First-principles data

Q: What does r2SCAN give for Co4Ni5Pt (Amm2)?
A: The formation energy is 0.0 eV per atom.

Task: estimate the r2SCAN+SOC result for silver substituting for aluminum in H-phase Ti2AlC (1/8 substitution).
Answer: energy of substitution 1.4 eV

Q: What does LDA give for germanium substituting for aluminum in B2 CoAl (Pm-3m) (1/16 substitution)?
A: The DOS within ~0.4 eV of E_F is 0.569 states/eV per atom.

Task: estimate the WC result for a neutral Ga vacancy (site 1 of 2) in Ga2AlBP4 (P3m1) (32-atom cell).
Answer: largest on-site spin moment 0.251 Bohr magnetons

Task: estimate the r2SCAN result for the (11-20) surface of SrLaPt2As2 (P-3m1) (8.6 Å film).
Answer: work function 4.0 eV

Q: What does PET-MAD-S 1.6 (machine-learned potential) give for cubic ScAgCuIn (F-43m) (remark: without LO-TO splitting)?
A: The maximum zone-center phonon frequency (no LO-TO splitting) is 200 cm^-1.

Task: estimate the optB88-vdW result for bismuth substituting for lead (site 3 of 3) in trigonal Pb3HfZr2O9 (P3m1) (1/9 substitution) (remark: doubtful: it includes the strain energy of another functional's geometry).
Answer: energy of substitution 2.2 eV

Task: estimate the BEEF-vdW result for the (001) tetragonal RbReO4 surface (I41/a) (16.2 Å thick).
Answer: electron affinity χ 3.4 eV

Task: estimate the r2SCAN result for cubic Nb6AlGa (Pm-3).
Answer: D_calc 7.869 g/cc, ⟨d_NN⟩ 2.631 Å, lattice parameter a 5.168 Å, mean Al–neighbor distance (12 nearest neighbors) 2.881 Å and mean Ga–neighbor distance (12 nearest neighbors) 2.898 Å

Task: estimate the PBEsol result for cadmium substituting for manganese in tetragonal CuMnTe2 (P-4m2) (with 10% cadmium).
Answer: DOS within ~0.4 eV of E_F 0.422 states/eV per atom, degree of spin polarisation around E_F 69.05 %, net spin magnetic moment per cell 35 Bohr magnetons and largest on-site spin moment 3.911 Bohr magnetons

Q: What does AM05 give for platinum substituting for copper (site 2 of 2) in hexagonal SrCu (P63/mmc) (1/16 substitution)?
A: The DOS within ~0.4 eV of E_F is 0.581 states/eV per atom.

Q: What does r2SCAN+D3(BJ) give for a sheet of In3Ga3Se4Te2 (Cm) (2 layers) (remark: doubtful)?
A: The E_vac − E_VBM is 5.5 eV.

Task: estimate the B3PW91 result for sulfur substituting for selenium (next to 3 Sb) in trigonal Sn2Sb2Se5 (P-3m1) (with 20% sulfur).
Answer: calculated widest band gap in the vicinity of the Fermi level 0.992 eV and calculated ε(lowest unoccupied) − ε(highest occupied) 0.992 eV

Q: What does r2SCAN give for rhombohedral LaYO3 (R-3)?
A: The V/N is 16 Å^3/atom.

Task: estimate the OFR2 result for a neutral La vacancy in BaLaAl2Ge2 (P-3m1) (54-atom cell).
Answer: DOS within ~0.4 eV of E_F 0.462 states/eV per atom

Q: What does HSE06 give for manganese substituting for magnesium in orthorhombic MgVO3 (Cmcm) (1/6 substitution)?
A: The lattice parameter a is 5.273 Å, the length of lattice vector b is 10.14 Å, the c is 5.224 Å, the average bond length at the dopant site (5 nearest neighbors) is 2.093 Å and the relative change in volume per atom is 1.071 %.

Q: What does r2SCAN give for a (100) film of HfZrSn2S8 (about 12 Å thick)?
A: The E_vac − E_VBM is 6.2 eV.

Q: What does r2SCAN give for tetragonal Y2ScGaN (P4/mmm)?
A: The lattice parameter a is 4.734 Å and the c is 4.408 Å.

Task: estimate the SevenNet-l3i5 (machine-learned potential) result for the (010) surface of IrPTe (Pmn21) (14.7 Å film).
Answer: surface energy γ 1.0 J/m²

Task: estimate the PET-OMAD-S (machine-learned potential) result for the neutral selenium vacancy in orthorhombic SrScAgSSe2 (Cmcm) (36 atoms per supercell, pure elements as reference).
Answer: ΔE_f 2.8 eV

Task: estimate the PBEsol result for the (001) tetragonal CaMg4Au2 surface (P42/mnm) (6.7 Å thick) (remark: doubtful).
Answer: DOS within ~0.2 eV of E_F 0.558 states/eV per atom

Task: estimate the PET-OMat-S (machine-learned potential) result for manganese substituting for scandium (site 2 of 2) in rhombohedral Y2Sc2GaN5 (R3m) (1/6 substitution).
Answer: energy of substitution 4.1 eV

Q: What does PET-OMAD-S (machine-learned potential) give for monoclinic KRbNbBr2I4 (C2)?
A: The Hill shear modulus is 5.25 GPa, the aggregate Young's modulus Y (VRH) is 13.79 GPa, the maximum zone-centre vibrational frequency of the computational cell is 228.2 cm^-1, the energy relative to the composition-weighted average of Rb2NbBr2I4 and K2NbBr2I4 in their C2/m forms is 0.670 meV per atom, the Voigt-Reuss-Hill Poisson ratio ν_VRH is 0.312 and the longitudinal wave velocity of the polycrystalline aggregate is 2.061 km/s.

Q: What does r2SCAN give for a (10-10) film of YZn2Ga (approximately 7 Å thick, indexed in the unit cell of the ordered structure)?
A: The work function is 3.1 eV.